Computed values

With dielectric-dependent r2SCAN hybrid on r2SCAN geometries, we obtain for substitutional Tl on the Si site at the Lomer dislocation core in Si (silicon) (space group Fd-3m) (Burgers vector 1/2⟨110⟩, line along ⟨110⟩, glide plane (001), core structure: 5/7 ring, one defect per 15.4 Å of line) (remark: the same calculation in r2SCAN missed its lab check; the crystal between the cell's cores is strongly sheared) an E_b to the dislocation (q = -1, E_b > 0 attractive) of 1.58 eV. Calculations on interstitial Li at the P core of the Lomer edge dislocation in InP (space group F-43m) (Burgers vector 1/2⟨110⟩, line along ⟨110⟩, glide plane (001), core structure: 5/7 ring, one defect per 16.7 Å of line) with HSE06 on r2SCAN geometries (remark: the same calculation in r2SCAN missed its lab check in Si; may be much too strong, as the cell's other dislocations add to the shear; includes the potential of a charged line, which depends on the cell; the crystal between the cell's cores is strongly sheared) yield an E_b to the dislocation (E_b > 0 attractive), E_F − E_VBM = 0.44 eV of -0.02 eV and an E_b to the dislocation (E_b > 0 attractive), E_F − E_VBM = 0.91 eV of -0.02 eV.